Calculated properties

PBEsol predicts that Pb4CaSe3S2 (Cm, monoclinic) has an E_form of -0.8 eV per atom.

PET-MAD-S 1.6 (machine-learned potential) predicts that SnOsVLi (F-43m, cubic) has a lowest zone-center optical phonon frequency (negative if imaginary) of 165.9 cm^-1, an isotropic average of the lattice thermal conductivity tensor at 300 K of 2.957 W m-1 K-1 and a lattice thermal conductivity (κ_xx + κ_yy + κ_zz)/3 at 300 K with one isotope per element of 2.981 W m-1 K-1.

HSE06 gives Al2Ga2As3Sb (C2, monoclinic) (ε_biax = -3% in the (001) plane) a calculated energy band gap of 1.4 eV.

r²SCAN gives Cd4S2SeTe (I-4, tetragonal) a V/N of 28 Å³ per atom.